{"compound": "a-HfO2 with an OH site density of 6.7 sites/nm²", "system": "reaction O-H* + InMe3 → O-InMe2* + CH4 (InMe3 = trimethylindium) at a full inhibitor layer of aniline (bound by aniline + OH* → C6H6N* + H2O; 4.2 per nm²), less one molecule per cell,, supercell area 1.19 nm², p_gas = 10 Pa", "method": "transition-state theory on ωB97M-V//r²SCAN+rVV10", "remark": "not checked against measurements; one patch of a glass that a learned potential made; with estimated vibrations", "log₁₀ of the net reaction rate per surface site (s⁻¹) at 150 °C, side reactions ignored": 1.7, "log₁₀ of the net reaction rate per surface site (s⁻¹) at 250 °C, side reactions ignored": 0.9, "log₁₀ of the net reaction rate per surface site (s⁻¹) at 350 °C, side reactions ignored": 0.3}